DFT results

## a-Al2O3 (7.2 OH/nm²), C atom (in C3H7Cl2Si; bonded to 2 H, C and Si) of reacted Si(nPr)Cl3 (split into C3H7Cl2Si (on O) and Cl (with no bond to the surface)), θ = 0.90 nm⁻²
r²SCAN on r²SCAN+rVV10 geometries results
remark: one small patch, and a learned potential made the glass; the surface is metastable, as it has a lower form; other products may be lower
ground-state Bader charge of C: -0.71 e
Bader charge on C in the core-hole state, including the charge of the hole: -1.40 e
Bader electrons gained by the adsorbate upon core-hole creation (overestimates the charge transfer): 0.08

## bare Ru(0001), C atom (in C2H5; bonded to 2 H and C, and to 3 Ru of the surface) of reacted GaEt3 (split into C2H5Ga (on Ru) and 2 × C2H5 (on Ru)), coverage 0.99 per nm²
r²SCAN on r²SCAN+rVV10 geometries results
remark: other products may be lower
ground-state Bader charge of C: -0.31 e
Bader charge on C in the core-hole state, including the charge of the hole: -1.06 e
Bader electrons gained by the adsorbate upon core-hole creation (overestimates the charge transfer): 0.77